Calculated properties

trigonal Hf$_{10}$Ga$_6$N in P-31m by DFT (r2SCAN) => interband ε2 (0.5 eV) 39, interband ε2 (0.75 eV) 38, interband ε2 (1 eV) 32, interband ε2 (1.25 eV) 23, interband ε2 (1.5 eV) 20, interband ε2 (2 eV) 17
hexagonal ZrCu$_3$Al$_2$ in P6/mmm by DFT (r2SCAN) => interband ε2 (3 eV) 9.4, interband ε2 (5 eV) 12
ZrIrSi in Pnma by DFT (r2SCAN) => interband ε2 (0.5 eV) 28, interband ε2 (0.75 eV) 14, interband ε2 (1 eV) 12, interband ε2 (1.25 eV) 20, interband ε2 (1.5 eV) 24, interband ε2 (2 eV) 21
cubic Ni$_6$Ga$_2$H in Fm-3m by DFT (r2SCAN) => interband ε2 (3 eV) 7.6, interband ε2 (5 eV) 6.3
tetragonal BaPt$_4$Au$_8$ in I4/mmm by DFT (r2SCAN) => interband ε2 (3 eV) 11, interband ε2 (5 eV) 5.7
tetragonal NiRuSn$_4$ in I4/mcm by DFT (r2SCAN) => interband ε2 (3 eV) 17, interband ε2 (5 eV) 13
hexagonal CaPd$_6$Sn$_4$ in P-6m2 by DFT (r2SCAN) => interband ε2 (3 eV) 10, interband ε2 (5 eV) 6.5
LaAlGe in P63/mmc by DFT (r2SCAN) => interband ε2 (0.5 eV) 58, interband ε2 (0.75 eV) 41, interband ε2 (1 eV) 36, interband ε2 (1.25 eV) 26, interband ε2 (1.5 eV) 31, interband ε2 (2 eV) 12
Sr3Pt2Sn3 in C2/m by DFT (r2SCAN) => interband ε2 (3 eV) 6.8, interband ε2 (5 eV) 6.4
DyGa3 in Pm-3m by DFT (r2SCAN) => interband ε2 (3 eV) 14, interband ε2 (5 eV) 5.8
hexagonal BaPd in P6$_3$/mmc by DFT (r2SCAN) => interband ε2 (0.5 eV) 40, interband ε2 (0.75 eV) 24, interband ε2 (1 eV) 18, interband ε2 (1.25 eV) 11, interband ε2 (1.5 eV) 9.3, interband ε2 (2 eV) 9.7
tetragonal Hf$_2$MnRu in P4/mmm by DFT (r2SCAN) => interband ε2 (3 eV) 15, interband ε2 (5 eV) 13
tetragonal Mg$_4$RhCu in P4/mmm by DFT (r2SCAN) => interband ε2 (0.5 eV) 25, interband ε2 (0.75 eV) 28, interband ε2 (1 eV) 27, interband ε2 (1.25 eV) 28, interband ε2 (1.5 eV) 25, interband ε2 (2 eV) 16
hexagonal Y$_2$ZnAl$_3$ in P6$_3$/mmc by DFT (r2SCAN) => interband ε2 (3 eV) 17, interband ε2 (5 eV) 8.2
monoclinic LaPdSi$_3$ in P2/m by DFT (r2SCAN) => interband ε2 (3 eV) 14, interband ε2 (5 eV) 9.3
Cs3Ag2I7 in I4/mmm by r²SCAN+rVV10 => interband ε2 (0.5 eV) 4.6, interband ε2 (0.75 eV) 5.6, interband ε2 (1 eV) 9.1, interband ε2 (1.25 eV) 4.6, interband ε2 (1.5 eV) 3.0, interband ε2 (2 eV) 1.3